Simulation summary

Within r²SCAN+rVV10 with HSE06 band edges, a bilayer with WTeSe on top of ZrSSe is found to have a conduction band discontinuity ΔE_c (positive if higher in WTeSe) of 0.981 eV.